DFT results

crystal & space group & system & theory & remark & result & lab value \\
\hline
ordered Zr$_{0.5}$Ti$_{0.5}$O$_2$ & I$\bar{4}$m2, no. 119 & - & GGA-PBEsol & - & atomic volume 13 Å^3/atom & - \\
MgGaN & P4/nmm & (100) surface, 6.3 Å film & GGA-PBEsol & - & computed E$_g$ 0.0 eV & - \\
vacancy-ordered double perovskite Cs$_2$ZrI$_6$ & - & - & GGA-PBEsol & - & computed minimum direct band gap 1.683 eV & - \\
GaAl$_2$As$_3$ & - & (100) thin film, ~10 Å thick ({110} of the parent cubic lattice), outermost As replaced by Sb & GGA-PBEsol & - & conduction band minimum below the vacuum level 4.4 eV & - \\
Nb$_2$WMoS$_8$ & Pmm2, no. 25 & - & GFN1-xTB (tight binding) & - & DOS within ~0.4 eV of E$_F$ 0.616 states/eV per atom & - \\
GaBSb$_2$ (11$\bar{2}$0) surface & R3m, no. 160 & film 8.0 angstroms in thickness & r²SCAN & doubtful: it includes the strain energy of another functional's geometry & surface energy γ 0.5 J/m2 & - \\
sillimanite (Al$_2$SiO$_5$) & Pnma, no. 62 & neutral oxygen vacancy (next to 1 Al and 1 Si), relative to the pure elements, supercell of 32 atoms & r²SCAN & - & E$_{form}$ 6.1 eV & - \\
La$_2$Hf$_2$O$_7$ pyrochlore & - & - & HSE & - & computed E$_g$ 5.9 eV & La2Hf2O7 (Fd-3m): band gap = 5.6 eV (film, photoconductivity) \\
theta-Al$_2$O$_3$ (100) surface & C2/m, no. 12 & film 5.8 angstroms in thickness & GGA-PBEsol & - & IP 7.0 eV & - \\
BP & P6$_3$/mmc, no. 194 & neutral boron vacancy, supercell of 48 atoms & rVV10 & doubtful: the moment doesn't fit the electron count, so bands are partly filled on this k-mesh & net μ$_{spin}$ per cell 2.775 μB; largest on-site spin moment 0.190 μB & - \\
MnZnPd$_2$ (110) surface & Pmmm, no. 47 & film 9.0 angstroms in thickness & GGA-PBE & - & E$_{vac}$ − E$_F$ 4.6 eV & - \\
Al$_3$GaTe$_2$SeS & - & 2D form & HSE & doubtful & IP 5.5 eV & - \\